According to GGA-PBEsol, Ni3 Pd1 [Imm2] has a ΔEf of 0.1 eV/atom.
According to HISS, Ni1 Rh2 Ru7 [P3m1] has a N(E) within ~0.2 eV of EF of 0.653 states/eV per atom.
According to r2SCAN+D3(BJ), Al3 In2 N1 P4 [R3m] (remark: doubtful: it includes the strain energy of another functional's geometry) has a ΔEf of -0.5 eV/atom.
At the rev-vdW-DF2 level, PN2Cl5 [P1] shows a volume per atom of 27 Å³ per atom.
According to PBEsol+DMFT, MnSe [P-3m1] (+2% biaxial strain in the (0001) plane) has a largest long-lived d-shell local moment in the paramagnetic state of 4.775 μB and a largest unscreened (instantaneous) d-shell local moment of 4.798 μB.
At the GGA-PBEsol level, ordered Sc4Al0.5In0.5BiN2 [Imm2] shows a N(E) within ~0.4 eV of EF of 0.485 states/eV per atom.
At the PET-OMat-S (machine-learned potential) level, Ti2MoSn [P42/mmc] shows a ΔEf of -0.2 eV/atom.
At the r²SCAN level, Cr1 Ni1 P1 Pt4 [P4/mmm] shows a ΔEf of -0.4 eV/atom.
According to GGA-PBEsol, LuZnSbO [P4/nmm] (remark: doubtful: the gap is so narrow that the bands may be crossed or inverted) has a calculated bandgap of 0.0 eV.
At the MACE-MPA-0 (machine-learned potential) level, Ir1 Mg1 O6 Zn2 [R3] shows a lowest zone-centre optic mode frequency (negative when imaginary) of 84.67 cm⁻¹.
At the rev-vdW-DF2 level, Pt3 S3 Se2 Te1 [P3m1] shows a N(E) within ~0.2 eV of EF of 0.583 states/eV per atom.
According to GGA-PBEsol, Fe1 Ni9 Zn2 [P4/mmm] has a N(E) within ~0.4 eV of EF of 1.067 states/eV per atom, a spin polarisation near the Fermi level of -33.65 % and a largest single-site spin moment (m_max) of 2.627 μB.